[r²SCAN] hexagonal Ce₃CdAlS₇ in P6₃, #173, T/K = 600: 50% thermal conductivity accumulation frequency = 33 cm-1, 90% thermal conductivity accumulation frequency = 86 cm-1
[r2SCAN+U] monoclinic manganese(II) arsenate in P2₁/c, #14, T/K = 300: 50% thermal conductivity accumulation frequency = 61 cm-1, 90% thermal conductivity accumulation frequency = 238 cm-1
[r²SCAN] tetragonal holmium thiophosphate in I4₁/acd, #142, T/K = 300: 50% thermal conductivity accumulation frequency = 29 cm-1, 90% thermal conductivity accumulation frequency = 62 cm-1
[r²SCAN] monoclinic zinc borate phosphate in Cm, #8, T/K = 600: 50% thermal conductivity accumulation frequency = 55 cm-1, 90% thermal conductivity accumulation frequency = 266 cm-1